{"compound": "ligand-exchange reaction [Cu(C3H4N2)(H2O)3]⁺ + C3H4N2 → [Cu(C3H4N2)2]⁺ + 3 H2O in aqueous solution", "system": "ligand, in any protonation state: pyrazole", "method": "DLPNO-CCSD(T)/CBS//B3LYP-D4 plus ωB97M-V/SMD solvation with no outer waters", "remark": "the same calculation in ωB97M-V/SMD missed its lab check; the method's mean absolute error on like measurements is 9.5 log units", "log10 of the stability constant at 25 °C": 9.1}
{"compound": "[Ru(NH3)3(H2O)3]²⁺(aq) + NH3(aq) ⇌ [Ru(NH3)4(H2O)2]²⁺(aq) + H2O", "method": "PBE0-D3(BJ)/SMD//B3LYP-D4 with no outer waters", "remark": "the same calculation in ωB97M-V/SMD missed its lab check; the method's mean absolute error on like measurements is 8.8 log units", "log10 of the stability constant at 25 °C": 8.4}